Simulation summary

compound, case, functional, remark, thermochemical threshold at 0 K [eV]
the gas-phase ion-pair formation e⁻ + PH2(NH2) → PH2⁺ + NH2⁻ + e⁻, -, CCSD(T)//ωB97X-D3(BJ), not checked against measurements, 12.23
V(NH₂)₂⁺ + NH₂ + 2e⁻ channel in electron ionization of gas-phase V(NH₂)₃, -, CCSD(T)//ωB97X-D3(BJ), not checked against measurements, 10.47
the gas-phase dissociative electron attachment e⁻ + InCl2(PH3) → InCl(PH3) + Cl⁻, -, r²SCAN-D4//ωB97X-D3(BJ), not checked against measurements, -1.25
the gas-phase ion-pair formation e⁻ + Mo(NtBu)2(NMe2)2 → Mo(NtBu)(NMe2)2⁻ + NtBu⁺ (rearranged) + e⁻, -, ωB97M-V//ωB97X-D3(BJ), not checked against measurements; the double hybrid and the other functionals disagree, 10.05
O-loss channel forming TiBr⁻ in DEA to gaseous TiOBr, -, B2GP-PLYP-D3(BJ)//ωB97X-D3(BJ), not checked against measurements, 6.00
"dissociative electron ionisation of isolated HfCl₃(NC₄H₈) (products: HfCl₃, rearranged NC₄H₈⁺, 2 e⁻)", ligand: pyrrolidino, B2GP-PLYP-D3(BJ)//ωB97X-D3(BJ), not checked against measurements, 9.52
GeCl + Cl⁺ + 2e⁻ channel in the electron ionization of gas-phase GeCl₂, -, r²SCAN-D4//ωB97X-D3(BJ), not checked against measurements, 17.14
the gas-phase ion-pair formation e⁻ + HfCl3(OH) → HfCl3⁺ + OH⁻ + e⁻, -, CCSD(T)//ωB97X-D3(BJ), not checked against measurements, 11.82
gas-phase electron-impact dissociative ionization CF₃CHFCHF₂ + e⁻ → CF₃⁺ + CHF₂CHF + 2e⁻, "parent molecule: 1,1,1,2,3,3-hexafluoropropane", ωB97M-V//ωB97X-D3(BJ), -, 12.98
the gas-phase dissociative electron attachment e⁻ + Zn(OEt)2 → Zn(OEt) + OEt⁻, -, r²SCAN-D4//ωB97X-D3(BJ), not checked against measurements, 1.85
gas-phase dissociative ionization e⁻ + Ni(CO)3(SMe2) → Ni(CO)3⁺ + Me2S + 2 e⁻, -, B2GP-PLYP-D3(BJ)//ωB97X-D3(BJ), not checked against measurements; the double hybrid and the other functionals disagree, 10.89
F⁻ + Sn(OH)₃⁺ ion-pair channel of gas-phase SnF(OH)₃ under electron impact, -, ωB97M-V//ωB97X-D3(BJ), not checked against measurements, 9.53
the gas-phase dissociative ionization e⁻ + Ir(MeCp) → Ir⁺ + MeCp + 2 e⁻, -, CCSD(T)//ωB97X-D3(BJ), "not checked against measurements; a large triples correction; includes a large, rough spin-orbit shift; a ground state's spin is unsure", 11.68
the gas-phase dissociative electron attachment e⁻ + Ni(acac) → Ni + acac⁻, acac: acetylacetonato, PBE0-D3(BJ)//ωB97X-D3(BJ), not checked against measurements, 1.22
the gas-phase ion-pair formation e⁻ + W(CO)4(PH3) → W(CO)3(PH3)⁻ + CO⁺ + e⁻, -, B2GP-PLYP-D3(BJ)//ωB97X-D3(BJ), not checked against measurements, 14.53
gas-phase dissociative ionization e⁻ + SnEtCl → SnEt + Cl⁺ + 2 e⁻, -, PBE0-D3(BJ)//ωB97X-D3(BJ), not checked against measurements, 16.95
gas-phase dissociative electron attachment e⁻ + InMeI → InMe + I⁻, -, CCSD(T)//ωB97X-D3(BJ), not checked against measurements, -1.39
gas-phase ion-pair formation e⁻ + CH2OMe → HCHO⁺ + CH3⁻ + e⁻, parent molecule: methoxymethyl radical, B2GP-PLYP-D3(BJ)//ωB97X-D3(BJ), not checked against measurements, 11.20
gas-phase ion-pair formation e⁻ + PH(NHMe)2 → P(NHMe)2⁺ + H⁻ + e⁻, -, CCSD(T)//ωB97X-D3(BJ), not checked against measurements, 8.10
gas-phase ion-pair formation e⁻ + GaCl2(SMe) → GaCl2⁻ + SMe⁺ + e⁻, -, CCSD(T)//ωB97X-D3(BJ), not checked against measurements, 9.46
Cr(CO)₂⁺ + CO + 2e⁻ channel in electron ionization of gas-phase Cr(CO)₃, -, CCSD(T)//ωB97X-D3(BJ), not checked against measurements; a large triples correction; a ground state's spin is unsure, 6.66
PO + O⁺ + 2e⁻ channel in the electron ionization of gas-phase PO₂, -, r²SCAN-D4//ωB97X-D3(BJ), not checked against measurements, 19.12
gas-phase dissociative electron attachment e⁻ + PhCF3 → Ph⁻ + CF3, parent molecule: trifluoromethylbenzene, PBE0-D3(BJ)//ωB97X-D3(BJ), not checked against measurements, 3.62
the gas-phase ion-pair formation e⁻ + Si(allyl)Me3 → Si(allyl)Me2⁺ + CH3⁻ + e⁻, -, PBE0-D3(BJ)//ωB97X-D3(BJ), not checked against measurements, 9.68
the gas-phase dissociative ionization e⁻ + CFClBrI → CFClBr⁺ + I + 2 e⁻, -, PBE0-D3(BJ)//ωB97X-D3(BJ), -, 9.90
the gas-phase dissociative electron attachment e⁻ + InH2Br → InHBr + H⁻, -, CCSD(T)//ωB97X-D3(BJ), not checked against measurements, 2.19
gas-phase dissociative ionization e⁻ + InMe2(SMe) → InMe2 + SMe⁺ + 2 e⁻, -, CCSD(T)//ωB97X-D3(BJ), not checked against measurements, 12.39
gas-phase dissociative ionization e⁻ + MoO2(NMe2) → MoO(NMe2) + O⁺ + 2 e⁻, -, PBE0-D3(BJ)//ωB97X-D3(BJ), not checked against measurements, 20.26
gas-phase ion-pair formation e⁻ + MoCp(CO)2(NO) → MoCp(CO)2⁺ + NO⁻ + e⁻, -, B2GP-PLYP-D3(BJ)//ωB97X-D3(BJ), not checked against measurements; a ground state's spin is unsure, 10.99
gas-phase dissociative electron attachment e⁻ + HfPhCl3 → HfCl3⁻ + Ph, -, ωB97M-V//ωB97X-D3(BJ), not checked against measurements, 2.52
gas-phase ion-pair formation e⁻ + P(NMe2)3 → P(NMe2)2⁺ + NMe2⁻ + e⁻, -, ωB97M-V//ωB97X-D3(BJ), not checked against measurements, 7.93
the gas-phase dissociative ionization e⁻ + GaMe(NiPr2) → Ga(NiPr2)⁺ + CH3 + 2 e⁻, -, r²SCAN-D4//ωB97X-D3(BJ), not checked against measurements, 8.02